monoclinic HfO$_{2}$, V$_\text{O}$-F$_\text{O}$ associate, 3-fold Hf-coordinated O site (mean distance 2.08 Å) and 3-fold Hf-coordinated O site (mean distance 2.08 Å), total magnetic moment 1 μB for q = +2 and 0 μB for q = +1, metastable configuration for q = +1 / hybrid DFT (HSE06) (remark: the pair isn't bound at some charges) / generalized coordinate change ΔQ, charge states +2/+1 3.43 amu^½ Å / maximum atomic displacement between charge states +2 and +1 0.17 Å